DFT results

crystal & symmetry & system & functional & remark & result \\
\hline
Ru3CuAl2 & #156 & - & DFT (r2SCAN) & - & resistivity from phonons at 300 K (in the basal plane) 48.00 μΩ cm; resistivity from phonons at 300 K (along c) 89.02 μΩ cm; electron-phonon coupling constant λ 0.972; electrons' mean free path at 300 K 2.130 nm \\
GaAlPSb & Pmm2 & - & DFT (PBEsol) & doubtful: the gap is so narrow that the bands may be inverted & mean electron mass 0.15 m_e \\
YAlWO6 & P312 & - & PET-OMAD-S+D3(BJ) (machine-learned potential) & - & shear modulus (Hill average) 77.66 GPa; Young's modulus (Hill average) 201.5 GPa; elastic constant C11 314.5 GPa; elastic constant C12 135.1 GPa; elastic constant C13 109.0 GPa; elastic constant C33 202.3 GPa \\
NaMgBN2 & #119 & uniaxial strain ∥ [001]: -2.25%, transverse dimensions constant & DFT (PBEsol) & - & static permittivity 5.8 \\